First-principles data

Ba2Ag2CuMgF14 (space group C2/c) | r2SCAN meta-GGA | bulk over shear modulus: 2.99 | longitudinal sound speed: 4.20 km/s | transverse sound speed: 2.02 km/s | mean sound speed: 2.27 km/s | Debye temperature: 284 K | minimum lattice thermal conductivity: 0.81 W/(m K)